First-principles data

Calculations on the reaction Ru(CH3NC(CH2)NCH3)(Me-amd)* → Ru(Me-amd)* + CH3NC(CH2)NCH3* on Ru(10-11) (Me-amd: N,N'-dimethylacetamidinate) with rev-vdW-DF2 (remark: this method puts whole depositions too far uphill) yield a reaction energy (each species adsorbed separately) of 0.32 eV.